Task: estimate the r2SCAN result for Cs2MgBr4 (I4/mmm).
Answer: energy of formation -1.93 eV/atom

Q: What does r²SCAN+U give for Bi14Mg3Ni5As2O48 (Cmmm)?
A: The energy of formation is -1.24 eV/atom.

Task: estimate the r2SCAN result for LaAlP2 (Pnma).
Answer: energy of formation -1.18 eV/atom

Q: What does r²SCAN+rVV10 give for In31Bi29O (Cm)?
A: The energy of formation is -0.05 eV/atom.

Task: estimate the r²SCAN+rVV10 result for Ta26W3Bi (P4/mmm).
Answer: energy of formation 0.03 eV/atom

Q: What does HSE06+D3 give for Ca3Cd7(OH)10Cl10 (P3m1)?
A: The energy of formation is -1.56 eV/atom.

Task: estimate the HSEsol result for Ca7Ag16PtTe16 (C2/m).
Answer: energy of formation -0.72 eV/atom

Task: estimate the HSE06 result for Ba3Al3TaSi2O14 (P321).
Answer: energy of formation -3.15 eV/atom

Task: estimate the r2SCAN result for K4BaO(CN2)2 (C2/m).
Answer: energy of formation -0.93 eV/atom

Q: What does r2SCAN give for Ni3PtN (Pm-3m)?
A: The energy of formation is -0.04 eV/atom.

Task: estimate the r2SCAN result for Zr2Ta2In2C3 (P-3m1).
Answer: energy of formation -0.64 eV/atom

Q: What does r²SCAN+rVV10 give for Hg2P2Se6 (C2/c)?
A: The energy of formation is -0.16 eV/atom.

Q: What does r2SCAN give for Zn8PtTe7 (F-43m)?
A: The energy of formation is -0.43 eV/atom.

Q: What does r2SCAN give for Li7Co8GaC32O32 (R3m)?
A: The energy of formation is -0.80 eV/atom.

Q: What does r²SCAN+rVV10 give for Ge3SeS2 (Pnma)?
A: The energy of formation is -0.25 eV/atom.

Q: What does r2SCAN give for Sc6RuPd2 (P-62m)?
A: The energy of formation is -0.55 eV/atom.

Task: estimate the r²SCAN+rVV10 result for Ba(OH)I (Pnma).
Answer: energy of formation -2.10 eV/atom

Task: estimate the r²SCAN+rVV10 result for Ti4C3Sb2 (P6_3/mmc).
Answer: energy of formation -0.82 eV/atom

Task: estimate the r²SCAN+rVV10 result for Al3SbP2 (Cc).
Answer: energy of formation -0.52 eV/atom

Q: What does HSE06 give for In2B3N3Se3 (P2)?
A: The energy of formation is -1.00 eV/atom.

Task: estimate the r²SCAN+U+rVV10 result for LuCuO2 (R-3m).
Answer: energy of formation -2.65 eV/atom

Q: What does r2SCAN give for Mg2CdZnTe4 (I-4)?
A: The energy of formation is -0.81 eV/atom.

Q: What does HSE06 give for Rb4(SO4)Te (Pmc2_1)?
A: The energy of formation is -1.67 eV/atom.

Task: estimate the r2SCAN result for FeAu (P4/nmm).
Answer: energy of formation 0.04 eV/atom